Calculated properties

perovskite (SrTiO3)_4 containing 1 substitutional Ge at Ti positions, P4/m, stress-free, axes a_pc ≤ b_pc ≤ c_pc | PBEsol on r2SCAN+rVV10 geometries (remark: not checked against measurements) | mean Sr Born charge Z* parallel to a 2.56 e | bb component of the Born effective charge tensor averaged over Sr sites 2.56 e | mean Born effective charge Z*_cc of Sr 2.57 e | mean Ge Born charge Z* parallel to a 5.37 e | bb component of the Born effective charge tensor averaged over Ge sites 5.37 e | mean Born effective charge Z*_cc of Ge 5.34 e
Ga/F co-doped SrTiO3 perovskite (1 Ga replacing Ti and 1 F replacing O per 8 f.u.), min-energy config. found, stress = 0, SG Pm, axes a_pc ≤ b_pc ≤ c_pc | PBEsol on r2SCAN+rVV10 geometries (remark: not checked against measurements; its symmetry isn't settled) | mean Sr Born charge Z* parallel to a 2.51 e | bb component of the Born effective charge tensor averaged over Sr sites 2.55 e | mean Born effective charge Z*_cc of Sr 2.59 e | mean Ti Born charge Z* parallel to a 6.94 e | bb component of the Born effective charge tensor averaged over Ti sites 6.95 e | mean Born effective charge Z*_cc of Ti 6.47 e
SrHfO3 perovskite with 1 Ca on Hf sites and 1 oxygen vacancy per 8 f.u., lowest-energy config. found, stress = 0, SG P1, pseudocubic a ≤ b ≤ c | PBEsol on r2SCAN+rVV10 geometries (remark: not checked against measurements) | mean Sr Born charge Z* parallel to a 2.61 e | bb component of the Born effective charge tensor averaged over Sr sites 2.44 e | mean Born effective charge Z*_cc of Sr 2.43 e | mean Hf Born charge Z* parallel to a 5.26 e | bb component of the Born effective charge tensor averaged over Hf sites 5.49 e | mean Born effective charge Z*_cc of Hf 5.48 e
SrTiO3–BaTiO3 perovskite superlattice with (111) orientation, (m, n) = (1, 1) cation planes, stress σ = 0, SG R3m, pc axes a ≤ b ≤ c | PBEsol on r2SCAN+rVV10 geometries (remark: not checked against measurements) | mean Sr Born charge Z* parallel to a 2.60 e | bb component of the Born effective charge tensor averaged over Sr sites 2.60 e | mean Born effective charge Z*_cc of Sr 2.60 e | mean Ba Born charge Z* parallel to a 2.76 e | bb component of the Born effective charge tensor averaged over Ba sites 2.76 e | mean Born effective charge Z*_cc of Ba 2.76 e
Mg/La co-doped SrTiO3 perovskite (1 Mg replacing Ti and 2 La replacing Sr per 4 f.u.), lowest-energy config. found, stress = 0, SG P1, pseudocubic a ≤ b ≤ c | PBEsol on r2SCAN+rVV10 geometries (remark: not checked against measurements) | mean Sr Born charge Z* parallel to a 2.55 e | bb component of the Born effective charge tensor averaged over Sr sites 2.77 e | mean Born effective charge Z*_cc of Sr 2.59 e | mean La Born charge Z* parallel to a 4.35 e | bb component of the Born effective charge tensor averaged over La sites 3.81 e | mean Born effective charge Z*_cc of La 4.47 e
perovskite SrTiO3 with 1 Mg for Ti and 1 O vacancy in 4 formula units, lowest arrangement found, stress-free, space group Pm, pseudocubic axes a ≤ b ≤ c | PBEsol on r2SCAN+rVV10 geometries (remark: not checked against measurements) | mean Sr Born charge Z* parallel to a 2.45 e | bb component of the Born effective charge tensor averaged over Sr sites 2.40 e | mean Born effective charge Z*_cc of Sr 2.62 e | mean Ti Born charge Z* parallel to a 6.13 e | bb component of the Born effective charge tensor averaged over Ti sites 6.04 e | mean Born effective charge Z*_cc of Ti 5.55 e
Ruddlesden-Popper phase Sr3Ti2O7 with 1 La-for-Sr and 1 Sc-for-Ti substitutions per 2 formula units, lowest arrangement found, stress-free, space group P1, the ideal Ruddlesden-Popper cell's axes a ≤ b | PBEsol on r2SCAN+rVV10 geometries (remark: not checked against measurements) | mean Sr Born charge Z* parallel to a 2.44 e | bb component of the Born effective charge tensor averaged over Sr sites 2.45 e | mean Born effective charge Z*_cc of Sr 2.68 e | mean La Born charge Z* parallel to a 3.79 e | bb component of the Born effective charge tensor averaged over La sites 3.82 e | mean Born effective charge Z*_cc of La 4.40 e
perovskite SrHfO3, (001) film at +1% biaxial strain, space group Pnma, pseudocubic axes a ≤ b | PBEsol on r2SCAN+rVV10 geometries (remark: not checked against measurements) | mean Sr Born charge Z* parallel to a 2.54 e | bb component of the Born effective charge tensor averaged over Sr sites 2.54 e | mean Born effective charge Z*_cc of Sr 2.45 e | mean Hf Born charge Z* parallel to a 5.69 e | bb component of the Born effective charge tensor averaged over Hf sites 5.69 e | mean Born effective charge Z*_cc of Hf 5.77 e
perovskite SrHfO3 with 1 Sc and 1 Nb both substituting for Hf per 8 formula units, lowest-energy configuration found, zero stress, space group P-1, pseudocubic axes with a ≤ b ≤ c | PBEsol on r2SCAN+rVV10 geometries (remark: not checked against measurements) | mean Sr Born charge Z* parallel to a 2.49 e | bb component of the Born effective charge tensor averaged over Sr sites 2.52 e | mean Born effective charge Z*_cc of Sr 2.53 e | mean Hf Born charge Z* parallel to a 5.73 e | bb component of the Born effective charge tensor averaged over Hf sites 5.83 e | mean Born effective charge Z*_cc of Hf 5.81 e
perovskite SrHfO3 with 2 N for O and 1 O vacancy in 8 formula units, lowest arrangement found, stress-free, space group P1, pseudocubic axes a ≤ b ≤ c | PBEsol on r2SCAN+rVV10 geometries (remark: not checked against measurements) | mean Sr Born charge Z* parallel to a 2.45 e | bb component of the Born effective charge tensor averaged over Sr sites 2.50 e | mean Born effective charge Z*_cc of Sr 2.54 e | mean Hf Born charge Z* parallel to a 5.48 e | bb component of the Born effective charge tensor averaged over Hf sites 5.12 e | mean Born effective charge Z*_cc of Hf 5.63 e
perovskite SrTiO3 with 1 Y substituting for Ti and 1 H interstitial per 4 formula units, lowest-energy config. found, stress = 0, SG P1, pseudocubic a ≤ b ≤ c | PBEsol on r2SCAN+rVV10 geometries (remark: not checked against measurements) | mean Sr Born charge Z* parallel to a 2.43 e | bb component of the Born effective charge tensor averaged over Sr sites 2.54 e | mean Born effective charge Z*_cc of Sr 2.59 e | mean Ti Born charge Z* parallel to a 6.54 e | bb component of the Born effective charge tensor averaged over Ti sites 5.75 e | mean Born effective charge Z*_cc of Ti 5.23 e
SrTiO3–LaAlO3 perovskite superlattice with (110) orientation, 2/2 cation-plane stacking, stress-free, P2/m, pseudocubic a ≤ b | PBEsol on r2SCAN+rVV10 geometries (remark: not checked against measurements) | mean Sr Born charge Z* parallel to a 2.56 e | bb component of the Born effective charge tensor averaged over Sr sites 2.57 e | mean Born effective charge Z*_cc of Sr 2.56 e | mean La Born charge Z* parallel to a 4.47 e | bb component of the Born effective charge tensor averaged over La sites 4.49 e | mean Born effective charge Z*_cc of La 4.31 e
perovskite SrTiO3 with 1 Sc for Ti and 1 F for O in 8 formula units, lowest arrangement found, stress-free, space group Cm, pseudocubic axes a ≤ b ≤ c | PBEsol on r2SCAN+rVV10 geometries (remark: not checked against measurements) | mean Sr Born charge Z* parallel to a 2.53 e | bb component of the Born effective charge tensor averaged over Sr sites 2.53 e | mean Born effective charge Z*_cc of Sr 2.57 e | mean Ti Born charge Z* parallel to a 6.84 e | bb component of the Born effective charge tensor averaged over Ti sites 6.84 e | mean Born effective charge Z*_cc of Ti 6.35 e
SrTiO3 with the perovskite structure, (001) epilayer on CaRuO3 with no strain relaxation, I4cm structure, pseudocubic coordinates with a ≤ b | PBEsol on r2SCAN+rVV10 geometries (remark: not checked against measurements) | mean Sr Born charge Z* parallel to a 2.50 e | bb component of the Born effective charge tensor averaged over Sr sites 2.50 e | mean Born effective charge Z*_cc of Sr 2.63 e | mean Ti Born charge Z* parallel to a 7.22 e | bb component of the Born effective charge tensor averaged over Ti sites 7.22 e | mean Born effective charge Z*_cc of Ti 6.12 e
perovskite (SrTiO3)_4 containing 1 substitutional Zr at Ti positions, epitaxial (110) film, -2% in-plane biaxial strain, P1 symmetry, axes a_pc ≤ b_pc | PBEsol on r2SCAN+rVV10 geometries (remark: not checked against measurements; for one orientation of the dopants) | mean Sr Born charge Z* parallel to a 2.52 e | bb component of the Born effective charge tensor averaged over Sr sites 2.56 e | mean Born effective charge Z*_cc of Sr 2.52 e | mean Zr Born charge Z* parallel to a 6.56 e | bb component of the Born effective charge tensor averaged over Zr sites 6.48 e | mean Born effective charge Z*_cc of Zr 6.66 e